{"formula": "δ-Al3Ni2", "sg": "P-3m1", "case": "neutral Al vacancy (6-fold site), 30-atom cell", "xc": "DFT-PBE", "near-Fermi-level density of states (DOS, window half-width ≈ 0.4 eV) [states/eV per atom]": 0.352}
{"formula": "rutile iridium oxide", "experiment": "formation enthalpy = -241.5 kJ/mol (298 K)", "xc": "DFT-PBEsol", "enthalpy of formation [eV atom⁻¹]": -0.89}
{"formula": "orthorhombic As9Ba7Ga4", "sg": "Pmmn", "case": "neutral V_Ba (7-fold site), 40-atom cell, μi = μi(pure element)", "xc": "AM05", "remark": "doubtful: it includes the strain energy of another functional's geometry", "ΔEf [eV]": 4.29}
{"formula": "orthorhombic Ir2MoNbSi2", "sg": "Pmc21", "xc": "DFT-PBE", "remark": "doubtful", "enthalpy of formation [eV atom⁻¹]": -0.69}
{"formula": "gold (Au)", "case": "Pd_Au, 1 out of 27", "xc": "SevenNet-l3i5 (machine-learned potential)", "ΔE_sub [eV]": -0.28}
{"formula": "rhombohedral bismuth ferrite", "case": "Pb_Bi, 1 out of 6", "xc": "DFT-PBE", "cell length a [Å]": 5.599, "lattice parameter c [Å]": 13.97, "⟨d⟩ from the doped site to its 6 NNs [Å]": 2.566, "change in average atomic volume [%]": -1.010}
{"formula": "monoclinic Bi3SbSe3Te3", "sg": "Cm", "xc": "r²SCAN+D3(BJ)", "mh* (harmonic average over directions) [m_e]": 0.138, "excess enthalpy over a mechanical mixture of C2/m Sb4Se3Te3 and C2/m Bi4Se3Te3 [meV per atom]": -1.260}
{"formula": "InAlNSb", "sg": "P3m1", "xc": "AM05", "remark": "doubtful", "Fermi-surface average of vF [10⁵ m/s]": 4.029}
{"formula": "rhombohedral ordered Zn0.25Hg0.75Se0.125S0.125Te0.75", "sg": "R3m", "xc": "MACE-MPA-0 (machine-learned potential)", "enthalpy of formation [eV atom⁻¹]": -0.26}
{"formula": "trigonal calcium digermanide (CaGe2)", "sg": "P-3m1", "case": "(11-20) surface plane, film 10.1 angstroms in thickness", "xc": "PET-OMAD-S (machine-learned potential)", "surface energy γ [J m⁻²]": 0.73}
{"formula": "orthorhombic Al3As2Sb", "sg": "Imm2", "xc": "DFT-PBEsol", "cell length a [Å]": 4.134, "cell length b [Å]": 12.39, "lattice parameter c [Å]": 5.835, "crystallographic density Dx [g/cm3]": 3.918, "⟨dNN⟩ [Å]": 2.492, "minimum nearest-neighbour distance [Å]": 2.464}
{"formula": "hexagonal HfNi3 (0001)", "sg": "P63/mmc", "case": "film 10.7 angstroms in thickness", "xc": "DFT-PBEsol", "remark": "doubtful", "near-Fermi-level density of states (DOS, window half-width ≈ 0.2 eV) [states/eV per atom]": 0.481}
{"formula": "orthorhombic IrNiSi2 (110)", "sg": "Pmm2", "case": "film 4.5 angstroms in thickness", "xc": "DFT-PBEsol", "calculated bandgap [eV]": 0.00}
{"formula": "C11b niobium disilicide (001)", "case": "film 8.2 angstroms in thickness", "xc": "PET-OMat-S (machine-learned potential)", "surface energy γ [J m⁻²]": 1.79}
{"formula": "trigonal ordered CdSe0.5Te0.5", "sg": "P3m1", "case": "P_Te, 1 out of 9", "xc": "DFT-PBE", "remark": "doubtful: it includes the strain energy of another functional's geometry", "ΔE_sub [eV]": 1.55}
{"formula": "cubic C3GeSi4", "sg": "P-43m", "case": "B_Ge, 1 out of 4", "xc": "DFT (LDA)", "remark": "doubtful: it includes the strain energy of another functional's geometry", "ΔE_sub [eV]": -1.93}
{"formula": "fluorite calcium fluoride", "experiment": "band gap = 12.0 eV (298 K)", "xc": "PBEsol0", "calculated largest eigenvalue gap in the neighborhood of the Fermi level [eV]": 10.10, "calculated HOMO-LUMO gap [eV]": 10.10}
{"formula": "HfSn3Te8", "case": "two-dimensional structure", "xc": "DFT-HSE06", "remark": "doubtful: this k-mesh is coarse for a metal", "WF [eV]": 5.45}
{"formula": "tetragonal BiOI", "sg": "P4/nmm", "case": "sheet, 1 layer", "xc": "PBE+D3", "ionization potential [eV]": 6.25}
{"formula": "orthorhombic AlCuNi", "sg": "Imm2", "xc": "PET-OMat-S (machine-learned potential)", "frequency of the lowest Γ-point optical mode (negative values denote imaginary frequencies) [1/cm]": 176.6}
{"formula": "rhombohedral ordered In0.5Ga0.5S0.5Se0.5", "sg": "R3m", "case": "two-dimensional structure, layer number N = 1", "xc": "PBE+D3(BJ)", "conduction band minimum below the vacuum level [eV]": 4.49}
{"formula": "3R-molybdenum disulfide", "xc": "DFT-HSE06", "calculated bandgap [eV]": 1.33}
{"formula": "monoclinic Mo3S4Se2", "sg": "Cm", "case": "two-dimensional structure, 2 monolayers", "xc": "r²SCAN+D3(BJ)-ATM", "remark": "doubtful", "ionization potential [eV]": 5.94}
{"formula": "PtNi5", "sg": "Pmmm", "xc": "DFT (LDA)", "remark": "doubtful: it includes the strain energy of another functional's geometry", "enthalpy of formation [eV atom⁻¹]": 0.06}
{"formula": "tetragonal Ir3Rh (100)", "sg": "I4/mmm", "case": "film 7.6 angstroms in thickness", "xc": "DFT-PBE", "WF [eV]": 5.54}
{"formula": "trigonal MoSSe", "sg": "P3m1", "case": "two-dimensional structure, 2 monolayers", "xc": "DFT-HSE06", "ionization potential [eV]": 6.20}
{"formula": "monoclinic Fe3Ni2 (001)", "sg": "C2/m", "case": "film 16.5 angstroms in thickness", "xc": "WC", "remark": "doubtful: it includes the strain energy of another functional's geometry", "surface energy γ [J m⁻²]": 2.91}
{"formula": "HfSn2Se6", "sg": "C2/m", "case": "sheet, 2 layers", "xc": "PBE0@PBE", "calculated bandgap [eV]": 1.57}
{"formula": "orthorhombic Mg3SSeTe", "sg": "Imm2", "xc": "PET-MAD-S 1.6 (machine-learned potential)", "enthalpy of formation [eV atom⁻¹]": -1.38}
{"formula": "orthorhombic silicon phosphide", "case": "two-dimensional structure, 2 monolayers", "xc": "r²SCAN+D3(BJ)", "cleavage energy [J m⁻²]": 0.31}
{"formula": "alpha-quartz silica (0001)", "sg": "P3221", "case": "film 7.3 angstroms in thickness", "experiment": "SiO2 (amorphous): electron affinity = 0.9 eV (300 K, approximate)", "xc": "RPBE+D3", "conduction band minimum below the vacuum level [eV]": 4.58}
{"formula": "tetragonal Ru2Th", "sg": "I41/amd", "case": "biaxially strained by +1% in the (001) plane", "xc": "DFT-r2SCAN", "remark": "doubtful: the average over energy may be far from the value at the Fermi level itself, and can even change the other way", "near-Fermi-level density of states (DOS, window half-width ≈ 0.4 eV) [states/eV per atom]": 1.023}